Simulation summary

When substitutional silicon on the hafnium site complexed with copper in an interstitial position (Si(Hf)–Cu(i)) in baddeleyite-type HfO2 (charge 0, spin 1/2, about C1 symmetry, nucleus: Cu with 5 O at 2.02 to 2.23 Å, 1 Si at 2.16 Å and 2 Hf at 2.71 to 2.81 Å, part of the defect and with the most spin) is calculated with PBEsol on HSE06 geometries (remark: transition-metal guests' couplings missed their lab check; much of the isotropic part may be the PAW potential's error; the orbital term is left out, and may be large), the copper-63 isotropic hyperfine parameter is 519 MHz. We ran HSE06 on substitutional carbon on the oxygen site complexed with copper in an interstitial position (C(O)–Cu(i)) in α-quartz SiO2 (charge +2, spin 1/2, about C1 symmetry, nucleus: Cu with 2 O at 1.86 to 1.89 Å and 1 C at 2.11 Å, part of the defect, 2.11 Å from the atom with the most spin) (remark: transition-metal guests' couplings missed their lab check; may be spin-contaminated; much of the isotropic part may be the PAW potential's error; the orbital term is left out, and may be large) and found that its copper-63 isotropic hyperfine parameter is 392 MHz. When substitutional copper on the germanium site (Cu(Ge)) in rutile GeO2 (charge 0, spin 3/2, about Cs symmetry, nucleus: Cu with 6 O at 1.90 to 1.98 Å, part of the defect and with the most spin) is calculated with DD-PBE0 on HSE06 geometries (remark: transition-metal guests' couplings missed their lab check; much of the isotropic part may be the PAW potential's error; the orbital term is left out, and may be large), the copper-63 isotropic hyperfine parameter is -198 MHz. We ran HSE06 on substitutional copper on the hafnium site (Cu(Hf)) in hafnon (HfSiO4) (charge +1, spin 2, about C1 symmetry, nucleus: Cu with 5 O at 1.93 to 2.06 Å, part of the defect and with the most spin) (remark: transition-metal guests' couplings missed their lab check; a lower, rearranged state exists; much of the isotropic part may be the PAW potential's error; the orbital term is left out, and may be large) and found that its copper-63 isotropic hyperfine parameter is -139 MHz. We ran r2SCAN on HSE06 geometries on substitutional copper on the yttrium site (Cu(Y)) in C-type Y2O3 (charge -1, spin 1/2, on the Y site with 6 O at a mean 2.28 Å, about C1 symmetry, nucleus: Cu with 4 O at 1.96 to 2.13 Å, part of the defect and with the most spin) (remark: transition-metal guests' couplings missed their lab check; much of the isotropic part may be the PAW potential's error; the orbital term is left out, and may be large) and found that its copper-63 isotropic hyperfine parameter is -301 MHz. When substitutional copper on the silicon site (Cu(Si)) in beta-SiC (3C polytype, charge +1, spin 1, about C3v symmetry, nucleus: Cu with 4 C at 2.00 to 2.03 Å, part of the defect and with the most spin) is calculated with PBEsol on HSE06 geometries (remark: transition-metal guests' couplings missed their lab check; much of the isotropic part may be the PAW potential's error; the orbital term is left out, and may be large), the copper-63 isotropic hyperfine parameter is -65.3 MHz.